Calculated properties

ordered NbW₀.₅Mo₀.₅ (Fm-3m)
functional: DFT-PBEsol
D(E) averaged from about 0.2 eV below to about 0.2 eV above EF: 0.574 states/eV per atom
avg. Fermi velocity vF: 8.308 10⁵ m/s
polycrystalline shear modulus in the Voigt-Reuss-Hill approximation: 89.74 GPa
Hill-averaged Young's modulus: 239.6 GPa
elastic constant C11: 405.8 GPa
elastic constant C12: 160.2 GPa

ScNb2Mn3 (P4/mmm), at 8 GPa
functional: DFT-HSE06
remark: doubtful: the cells may be in different spin or electronic states, so their differences needn't come from the stated change
D(E) averaged from about 0.2 eV below to about 0.2 eV above EF: 0.495 states/eV per atom
degree of spin polarisation around EF: -7.01 %
highest spin moment of any atom: 3.749 μ_B

MAX-phase GaNTi₂
functional: DFT-HSE06
D(E) averaged from about 0.2 eV below to about 0.2 eV above EF: 0.322 states/eV per atom

Ga₂PtRh₃ (P2/m), +3% biaxial strain in the (001) plane
functional: HISS
D(E) averaged from about 0.2 eV below to about 0.2 eV above EF: 0.430 states/eV per atom
total energy per atom referenced to zero strain: 26.06 meV/atom
average in-plane normal stress (+ tensile, − compressive): 9.057 GPa

orthorhombic CuO₂Sr, +3.6% shear strain between [010] and [001]
functional: DFT-PBEsol
D(E) averaged from about 0.2 eV below to about 0.2 eV above EF: 0.169 states/eV per atom
total energy per atom referenced to zero strain: 4.196 meV/atom
tangential stress: 2.660 GPa

Al₃N₂P (I-4m2), on the lattice of Ga3N2P
functional: N12
D(E) averaged from about 0.2 eV below to about 0.2 eV above EF: 0.047 states/eV per atom

AlCu₄ScTiZn (P4/mmm)
functional: DFT-PBEsol
D(E) averaged from about 0.2 eV below to about 0.2 eV above EF: 0.369 states/eV per atom
polycrystalline shear modulus in the Voigt-Reuss-Hill approximation: 56.17 GPa
Hill-averaged Young's modulus: 147.3 GPa
elastic constant C11: 236.9 GPa
elastic constant C12: 42.43 GPa
elastic constant C13: 113.1 GPa

Ti2ZrMoC4 (Pmmm)
functional: DFT-r2SCAN
D(E) averaged from about 0.2 eV below to about 0.2 eV above EF: 0.366 states/eV per atom

CuIn₂ (Fm-3m)
functional: DFT-r2SCAN
D(E) averaged from about 0.2 eV below to about 0.2 eV above EF: 0.321 states/eV per atom
avg. Fermi velocity vF: 13.24 10⁵ m/s
intraband plasma frequency ωp (isotropic average): 8.560 eV
ρ0λ averaged over transport directions: 9.106 10⁻¹⁶ Ω m²

aluminum (Al) (Fm-3m)
functional: DFT (LDA)
D(E) averaged from about 0.2 eV below to about 0.2 eV above EF: 0.377 states/eV per atom
avg. Fermi velocity vF: 14.97 10⁵ m/s

AgAl₂Ni (R3m)
functional: vdW-DF2
D(E) averaged from about 0.2 eV below to about 0.2 eV above EF: 0.494 states/eV per atom
avg. Fermi velocity vF: 5.450 10⁵ m/s

fluorite-type Ga₂Pt (Fm-3m), +1% uniaxial strain along [001]
functional: DFT-r2SCAN
D(E) averaged from about 0.2 eV below to about 0.2 eV above EF: 0.355 states/eV per atom
avg. Fermi velocity vF: 11.27 10⁵ m/s
intraband plasma frequency ωp (isotropic average): 8.499 eV
Drude plasma frequency for light polarized in the basal plane: 8.419 eV
c-axis unscreened plasma energy: 8.656 eV
ρ0λ averaged over transport directions: 8.101 10⁻¹⁶ Ω m²

Cu₈NiPt (P4/m), +1.6% biaxial strain in the (001) plane
functional: DFT-PBEsol
remark: doubtful
D(E) averaged from about 0.2 eV below to about 0.2 eV above EF: 0.446 states/eV per atom

L12 Pt3Ga (Pm-3m)
functional: WC
D(E) averaged from about 0.2 eV below to about 0.2 eV above EF: 0.662 states/eV per atom
avg. Fermi velocity vF: 3.503 10⁵ m/s

Cu₂MgSrZn₂ (P-3m1)
functional: AM05
D(E) averaged from about 0.2 eV below to about 0.2 eV above EF: 0.444 states/eV per atom

La2InGa3Al4 (Amm2), -0.8% uniaxial strain along [001]
functional: DFT-r2SCAN
D(E) averaged from about 0.2 eV below to about 0.2 eV above EF: 0.496 states/eV per atom
total energy per atom referenced to zero strain: 0.272 meV/atom
uniaxial stress (tension positive): -0.549 GPa

HgPd₂Pt₂ (Immm)
functional: DFT-HSE06
D(E) averaged from about 0.2 eV below to about 0.2 eV above EF: 0.618 states/eV per atom

Ca₂FeO₃ (Immm)
functional: r²SCAN-L
D(E) averaged from about 0.2 eV below to about 0.2 eV above EF: 0.367 states/eV per atom
degree of spin polarisation around EF: -71.04 %

CLa₂NiZn (P4/mmm)
functional: DFT-PBEsol
D(E) averaged from about 0.2 eV below to about 0.2 eV above EF: 0.833 states/eV per atom
polycrystalline shear modulus in the Voigt-Reuss-Hill approximation: 37.65 GPa
Hill-averaged Young's modulus: 98.87 GPa
elastic constant C11: 159.0 GPa
elastic constant C12: 38.01 GPa
elastic constant C13: 44.59 GPa

TaTi₂W₅ (C2/m), +4.5% biaxial strain in the (001) plane
functional: DFT-r2SCAN
D(E) averaged from about 0.2 eV below to about 0.2 eV above EF: 0.776 states/eV per atom
total energy per atom referenced to zero strain: 58.05 meV/atom
average in-plane normal stress (+ tensile, − compressive): 13.37 GPa

SrCa3Zn2 (P4mm)
functional: PBEsol+U
D(E) averaged from about 0.2 eV below to about 0.2 eV above EF: 0.778 states/eV per atom

CoSi₂Zr₂ (C2/m)
functional: GAM
D(E) averaged from about 0.2 eV below to about 0.2 eV above EF: 0.667 states/eV per atom

ZrTi2NbN4 (R3m)
functional: DFT (LDA)
D(E) averaged from about 0.2 eV below to about 0.2 eV above EF: 0.400 states/eV per atom

Ga₄SrY (I-4m2)
functional: OFR2
D(E) averaged from about 0.2 eV below to about 0.2 eV above EF: 0.553 states/eV per atom

CGe2Si7 (R3m)
functional: AM05
D(E) averaged from about 0.2 eV below to about 0.2 eV above EF: 0.062 states/eV per atom

Mg2ScCu (F-43m)
functional: vdW-DF3-opt1
D(E) averaged from about 0.2 eV below to about 0.2 eV above EF: 0.609 states/eV per atom
avg. Fermi velocity vF: 3.805 10⁵ m/s

NiO₂Pd (R-3m), +1% biaxial strain in the (0001) plane, other dimensions held
functional: DFT (LDA)
D(E) averaged from about 0.2 eV below to about 0.2 eV above EF: 0.618 states/eV per atom
avg. Fermi velocity vF: 3.118 10⁵ m/s
total energy per atom referenced to zero strain: 2.451 meV/atom
average in-plane normal stress (+ tensile, − compressive): 4.253 GPa

Ge₂LaMgPd₂ (P-3m1)
functional: BLYP
D(E) averaged from about 0.2 eV below to about 0.2 eV above EF: 0.585 states/eV per atom

As₂Ga₄NP (R3m)
functional: DFT-PBEsol
D(E) averaged from about 0.2 eV below to about 0.2 eV above EF: 0.078 states/eV per atom

BaInZn (C2/m)
functional: DFT-PBEsol
D(E) averaged from about 0.2 eV below to about 0.2 eV above EF: 0.781 states/eV per atom
polycrystalline shear modulus in the Voigt-Reuss-Hill approximation: 15.63 GPa
Hill-averaged Young's modulus: 40.18 GPa
intraband plasma frequency ωp (isotropic average): 3.543 eV
ρ0λ averaged over transport directions: 17.21 10⁻¹⁶ Ω m²
Poisson's ratio (Hill): 0.286

Mo₂NbRu (Ama2)
functional: DFT-HSE06
D(E) averaged from about 0.2 eV below to about 0.2 eV above EF: 0.725 states/eV per atom

GeRu₄Zn₂Zr (P4/mmm)
functional: HSEsol
D(E) averaged from about 0.2 eV below to about 0.2 eV above EF: 0.633 states/eV per atom